| crystal | system | method | remark | result |
|---|---|---|---|---|
| gaseous Cu(nacnac)(N2) | name: (N,N'-dimethyl-2,4-pentanediiminato)(dinitrogen)copper | B2GP-PLYP-D3(BJ)//ωB97X-D3(BJ) | not checked against measurements; spin-contaminated | IE_v 6.84 eV; adiabatic ionisation energy 6.75 eV |
| gaseous NbCl5(SMe2) | name: pentachloro(dimethyl sulfide)niobium | r2SCAN-D4//ωB97X-D3(BJ) | not checked against measurements | IE_v 9.44 eV; EA (vertical) 2.25 eV; EA_adiab 2.71 eV; E(neutral) − E(anion) at the anion's equilibrium geometry 2.84 eV |
| gaseous Ni(CO)3(NH3) | name: amminetricarbonylnickel | CCSD(T)//ωB97X-D3(BJ) | not checked against measurements; a large triples correction | IE_v 7.90 eV; adiabatic ionisation energy 7.49 eV |
| gaseous NbFCl4 | name: tetrachlorofluoroniobium | CCSD(T)//ωB97X-D3(BJ) | not checked against measurements | IE_v 11.46 eV; adiabatic ionisation energy 10.46 eV; EA (vertical) 2.48 eV; EA_adiab 3.22 eV; E(neutral) − E(anion) at the anion's equilibrium geometry 3.47 eV |
| gaseous La(NCO)3 | name: tris(isocyanato)lanthanum | r2SCAN-D4//ωB97X-D3(BJ) | not checked against measurements | IE_v 9.45 eV; adiabatic ionisation energy 9.27 eV; EA (vertical) 1.52 eV; EA_adiab 1.61 eV; E(neutral) − E(anion) at the anion's equilibrium geometry 1.84 eV |